DFT results

Q: What does r2SCAN+rVV10 give for initially bare Nb(110), after adsorbing 19.6 S per nm² (0.92 nm² cell) (remark: a rebuilt layer, which a real surface needn't reach; from a provisional projection)?
A: The bond-averaged S-Nb ICOHP for added S atoms with Nb coordination number 5 is -2.59 eV and the average covalent bond order ICOBI between S and Nb for newly added S bonded to 5 Nb is 0.42.